r²SCAN+rVV10 gives a cluster of 6 Ag atoms on the 2×1-reconstructed Si(100) surface with one H adsorbed on each dimer atom (lowest heaped or upright form) a minimum Ag–Ag distance within the cluster of 2.61 Å, a shortest distance to a surface H atom of 1.79 Å, an overall charge state of the cluster from Bader charge analysis of 0.03 e, a net Hirshfeld spin moment of the cluster of 0.0 Bohr magnetons and a binding energy of the cluster to the surface, relative to the free cluster in the same frozen geometry (positive if bound) of 2.46 eV.

r²SCAN+rVV10 gives a 5-atom Ag cluster on bare TiN(100) (lowest heaped or upright form) a minimum Ag–Ag distance within the cluster of 2.67 Å, a shortest distance to a surface N atom of 2.54 Å, an overall charge state of the cluster from Bader charge analysis of -0.47 e, a net Hirshfeld spin moment of the cluster of 0.0 Bohr magnetons and a binding energy of the cluster to the surface, relative to the free cluster in the same frozen geometry (positive if bound) of 4.56 eV.